We ran PBEsol on the band of the antisymmetric C-H stretch of CH3 bonded to C (mixed with the C-H stretch of CH2 bonded to C and N; 13 modes per cell) at the reacting site after the step O-H* + Hf(NEt2)4 → O-Hf(NEt2)3* + HNEt2 on α-cristobalite SiO<sub>2</sub>(101) with a single-silanol density of 4.9 nm⁻² (1.6 nm² surface cell) (remark: not checked against measurements; the product may have lower forms; rough, from few k-points) and found that its IR band intensity per simulation cell (sum over both field directions parallel to the surface) is 200 km/mol.

We ran rev-vdW-DF2 on the band of the skeletal bend at C bonded to O, two Ru and W (mixed with the skeletal bend at C bonded to O and W; skeletal bend at W bonded to five C and four Ru; the highest in wavenumber of 3 such; one mode per cell) at the reacting site after the step W(CO)6 → W(CO)5* + CO* on bare ruthenium (0001) substrate (1.0 nm² surface cell) (remark: not checked against measurements; the product may have lower forms) and found that its I<sub>IR</sub> per cell (E ⊥ surface) is 19 km/mol.

When the band of the antisymmetric deformation of CH3 bonded to Al (2 modes per cell) at the reacting site after the step O-H* + O-AlMe2* → (O)2AlMe* + CH4 (earlier: AlMe3 monomer binds at O-H and loses Me as CH4) on amorphous InGaZnO<sub>4</sub> surface carrying 6.9 × 10¹⁴ OH/cm² (1.2 nm² surface cell) is calculated with PBEsol (remark: not checked against measurements; one small patch, and a learned potential made the glass; another conformer than in r2SCAN+rVV10; the product may have lower forms; rough, from few k-points), the IR band intensity per simulation cell (sum over both field directions parallel to the surface) is 0.2 km/mol.

When the band of the twist of SiH2 bonded to two Ge (one mode per cell) at the reacting site before the step SiH2* → Si* + H2(g) (bridging the two atoms of one dimer (Ge and Ge)) on Si(001)-2×1 surface with an Ge top layer, H-covered apart from the reacting site (2.4 nm² surface cell) is calculated with r2SCAN+rVV10 (remark: not checked against measurements), the I<sub>IR</sub> per cell (E ⊥ surface) is 0.0 km/mol.